Simulation summary

formula; space group; theory; energy above the ground-state hull [meV/atom]; cohesive energy [eV/atom]; density [g/cm³]
LiSr2Be(B2O5)(BO3); P2_1/c, no. 14; r2SCAN meta-GGA; 1; 6.27; 3.40